First-principles data

Calculations on C16H16BFeP in P-1 with HSE yield a calculated least direct gap of 4.38 eV and a calculated band gap with spin-orbit coupling of 4.34 eV.

With HSE, we obtain for CaPu<sub>2</sub>Cl<sub>8</sub> in C2/m a calculated band gap of 3.45 eV.

With r²SCAN, we obtain for MgZr2Au in P4mm a unscreened plasma energy of free electrons of 3.95 eV, a least unscreened plasma energy over polarisations of 3.85 eV, a lowest plasmon of 13.21 eV, a plasmonic quality −ε1/ε2 at 633 nm of 0.27, a sunlight absorbed by an opaque piece of 38 % and a daylight through a 10 nm film of 20 %.

Calculations on SrIr<sub>2</sub>GeSi in P4/nmm with r²SCAN yield a permittivity at 633 nm (ε1) of -6.4 and a permittivity at 633 nm (ε2) of 14.